First-principles data

PtPdSe3S (P2_1) was studied in r2SCAN+rVV10, where its hole mass (harmonic mean over directions) equals 0.633 m_e.